First-principles data

Q: What does r2SCAN give for Ge substituting for O (site 2 of 3) in θ-Al2O3 (C2/m) (1 in 36)?
A: The total spin magnetic moment of the cell is 2 μB and the largest local magnetic moment (spin contribution) is 0.545 μB.

Q: What does PBEsol give for P substituting for Sn in Sn2TiO4 (P42/mbc) (1 in 8) (remark: doubtful: the cells may be in different spin or electronic states, so their differences needn't come from the stated change)?
A: The total spin magnetic moment of the cell is 0.499 μB and the largest local magnetic moment (spin contribution) is 0.143 μB.

Q: What does HSE06 give for Cr_Ir in hexagonal IrCaO₃ (P6₃22) (substituted fraction x = 1/6)?
A: The total spin magnetic moment of the cell is 1 μB and the largest local magnetic moment (spin contribution) is 2.165 μB.

Q: What does BEEF-vdW give for Vac_Zn⁰ (site 1 of 2) in monoclinic Zn₂Cd₂Mg₃O₇ (Cm) (42-atom supercell)?
A: The total spin magnetic moment of the cell is 1.999 μB and the largest local magnetic moment (spin contribution) is 0.355 μB.

Q: What does PBEsol give for Oᵢ⁰ in trigonal MnCsO₆At (P312) (27-atom supercell) (remark: doubtful: the cell isn't fully relaxed)?
A: The total spin magnetic moment of the cell is 10.39 μB and the largest local magnetic moment (spin contribution) is 2.354 μB.

Task: estimate the r2SCAN result for Ga_P⁰ (site 2 of 2) in orthorhombic Al₆GaP₄As₃ (Imm2) (28-atom supercell) (remark: doubtful: the moment doesn't fit the electron count, so bands are partly filled on this k-mesh).
Answer: total spin magnetic moment of the cell 1.833 μB and largest local magnetic moment (spin contribution) 0.325 μB

Task: estimate the PBEsol result for Sb_Ag in 3R-GaAgO₂ (substituted fraction x = 1/7) (remark: doubtful).
Answer: total spin magnetic moment of the cell 0.317 μB and largest local magnetic moment (spin contribution) 0.058 μB

Q: What does mBJ give for Bi_Ge (4-fold site) in tetragonal Ge₃N₄ (I4₁/amd) (substituted fraction x = 1/12) (remark: doubtful)?
A: The total spin magnetic moment of the cell is 0.373 μB and the largest local magnetic moment (spin contribution) is 0.071 μB.

Q: What does SOGGA give for a neutral Ti vacancy in K2Ag2TiSe4 (C222) (36-atom cell) (remark: doubtful: the moment doesn't fit the electron count, so bands are partly filled on this k-mesh)?
A: The total spin magnetic moment of the cell is 2.612 μB and the largest local magnetic moment (spin contribution) is 0.288 μB.

Q: What does r2SCAN give for Mo substituting for Sn in Sr2SnO4 (P42/ncm) (1 in 4)?
A: The total spin magnetic moment of the cell is 2 μB.

Q: What does PBEsol give for F substituting for O (next to 2 U) in K4BaU3O12 (Im-3m) (1 in 24)?
A: The total spin magnetic moment of the cell is 1 μB and the largest local magnetic moment (spin contribution) is 0.191 μB.

Q: What does r2SCAN give for Vac_As⁰ (site 1 of 3) in rhombohedral AlGa₆As₇ (R3) (42-atom supercell) (remark: doubtful)?
A: The total spin magnetic moment of the cell is 0.500 μB and the largest local magnetic moment (spin contribution) is 0.051 μB.

Q: What does r2SCAN give for Se_Cl in monoclinic SrH₄O₂Cl₂ (C2/c) (substituted fraction x = 1/8)?
A: The total spin magnetic moment of the cell is 1 μB and the largest local magnetic moment (spin contribution) is 0.448 μB.

Task: estimate the AM05 result for Vac_As⁰ (site 4 of 4) in monoclinic AlGa₂As₂Sb (Pm) (24-atom supercell) (remark: doubtful).
Answer: total spin magnetic moment of the cell 0.000 μB and largest local magnetic moment (spin contribution) 0.000 μB

Task: estimate the r2SCAN result for Bi_Mg (site 2 of 2) in trigonal Mg₂SiO₄ (P3̄m1) (substituted fraction x = 1/12).
Answer: total spin magnetic moment of the cell 1 μB and largest local magnetic moment (spin contribution) 0.197 μB

Task: estimate the HISS result for Ag_Mg in spinel VMg₂O₄ (substituted fraction x = 1/8).
Answer: total spin magnetic moment of the cell 3 μB and largest local magnetic moment (spin contribution) 0.800 μB

Q: What does LDA+U give for Ni_Sc in wolframite-type TaScO₄ (P2/c) (substituted fraction x = 1/8)?
A: The total spin magnetic moment of the cell is 3 μB and the largest local magnetic moment (spin contribution) is 2.033 μB.

Q: What does r2SCAN+D3(BJ) give for Ga_Cd in monoclinic CdK₂AsH (P2₁/m) (substituted fraction x = 1/8) (remark: doubtful)?
A: The total spin magnetic moment of the cell is 0.000 μB and the largest local magnetic moment (spin contribution) is 0.000 μB.

Q: What does r2SCAN give for a neutral Ni vacancy in SrNi2As2O8 (R-3) (52-atom cell)?
A: The total spin magnetic moment of the cell is 12 μB and the largest local magnetic moment (spin contribution) is 1.627 μB.

Task: estimate the PBEsol result for Cl_Te in triclinic SnZnAg₂S₃Te (P1) (substituted fraction x = 1/5) (remark: doubtful: the moment doesn't fit the electron count, so bands are partly filled on this k-mesh).
Answer: total spin magnetic moment of the cell 0.722 μB and largest local magnetic moment (spin contribution) 0.087 μB

Task: estimate the HSE06 result for Vac_Se⁰ (3-fold site) in Chevrel phase Mo₆PuSe₈ (30-atom supercell).
Answer: total spin magnetic moment of the cell 10.31 μB and largest local magnetic moment (spin contribution) 5.070 μB

Task: estimate the PBEsol+SOC result for Fe substituting for In (site 3 of 6) in In3PAs2 (Pm) (16.7% Fe) (remark: doubtful: the moment doesn't fit the electron count, so bands are partly filled on this k-mesh).
Answer: total spin magnetic moment of the cell 3.884 μB, largest local magnetic moment (spin contribution) 3.080 μB and maximum absolute m_orb over all atomic sites 0.109 μB

Task: estimate the optB88-vdW result for Cu_Cd in orthorhombic SnCdGe₂O₇ (Imma) (substituted fraction x = 1/4).
Answer: total spin magnetic moment of the cell 1 μB and largest local magnetic moment (spin contribution) 0.552 μB

Q: What does r2SCAN give for P_O (3-fold site) in fergusonite NbLuO₄ (substituted fraction x = 1/16)?
A: The total spin magnetic moment of the cell is 1 μB and the largest local magnetic moment (spin contribution) is 0.411 μB.